DFT results

- C in place of Si close to the boundary between the Al$_2$O$_3$ film and the 4H-SiC(0001) substrate, 0.6 Å into the 4H-SiC from interface 2, the C face, (000-1), of 4H-SiC against Al2O3, at a site bonded to 4 C: HISS (remark: one site in one model; includes a wider rearrangement of the stack; not converged with the cell's size; the same calculation in HSE06 missed its lab check) U_eff = E(q+1) + E(q−1) − 2E(q) at q = -1 1.12 eV
- hexagonal GaN, Si$_{\mathrm{Ga}}$–V$_{\mathrm{Ga}}$ center, net spin 2 μB at charge 0 and 1 μB at charge -1: HSE (remark: the spin is unsure) acceptor ionization energy (-/0) 1.48 eV, charge-state transition level (-/0) under the CBM 1.73 eV
- cluster of 6 Sn atoms on the bare RuO$_2$(110) surface, lowest form found, unreacted with the surface: r2SCAN+rVV10 (remark: this method missed its lab check; a larger cell may hold a lower, longer shape; the slab's magnetism may be an artefact; the flat form isn't level) binding energy per atom relative to isolated adatoms (positive = bound) -0.30 eV, E_(N−1) + E$_1$ − E$_N$ (adsorbed clusters and isolated adatom) -0.55 eV, per-atom atomization energy of the supported cluster, to free atoms and the bare surface 3.94 eV, fragmentation energy into adsorbed clusters of 3 and 3 atoms -0.34 eV
- Ru segregated to the coincidence interface between Rh(111) and Ti(0001), one solute atom per 1.00 nm², matched at 16:13 surface cells, rotated by 13.9°, Ti strained by 1.6% and 1.6%: r²SCAN (remark: this method missed its lab check; an idealized interface, with no sites tried inside the Ti; a lower structure may exist; the conductor would break within itself first) change in ideal work of separation per segregant atom, Rice-Wang thermodynamic model, segregant on the Rh fracture surface (negative if embrittling) -0.23 eV, segregation-induced change in ideal work of fracture per unit area, solute ending up on the Rh fracture surface -0.04 J m⁻²